crystal & space group & functional & result \\
\hline
Ca-Ni-Al compound Ca$_2$Ni$_{15}$Al$_2$ & R-3m & r²SCAN & nearest neighbours (Ni–Ni) 2.37 Å; nearest neighbours (Ni–Al) 2.50 Å; nearest neighbours (Ca–Ni) 2.94 Å \\
Ta-Fe-Zn compound TaFe$_4$Zn & F-43m & r²SCAN & nearest neighbours (Fe–Fe) 2.37 Å; nearest neighbours (Fe–Zn) 2.79 Å; nearest neighbours (Ta–Fe) 2.79 Å \\
Cu-Au-Ga compound Cu$_3$Au$_2$Ga$_2$ & C2/m & r²SCAN & nearest neighbours (Cu–Cu) 2.46 Å; nearest neighbours (Cu–Ga) 2.56 Å; nearest neighbours (Cu–Au) 2.67 Å \\
PtCu5 & C2/m & r²SCAN & nearest neighbours (Cu–Cu) 2.52 Å; nearest neighbours (Pt–Cu) 2.58 Å \\
Mn3OF5 & Cm & r2SCAN+U & nearest neighbours (Mn–O) 1.82 Å; nearest neighbours (Mn–F) 2.00 Å \\
TaV3Se8 & P-6m2 & r2SCAN+rVV10 & nearest neighbours (V–Se) 2.50 Å; nearest neighbours (Ta–Se) 2.58 Å \\
Tl2MgMnF6 & Fm-3m & r2SCAN+U & nearest neighbours (Mg–F) 2.01 Å; nearest neighbours (Mn–F) 2.14 Å; nearest neighbours (Tl–F) 2.94 Å \\
RbMnBr3 & P63/mmc & r2SCAN+U+rVV10 & nearest neighbours (Mn–Br) 2.68 Å; nearest neighbours (Rb–Br) 3.71 Å \\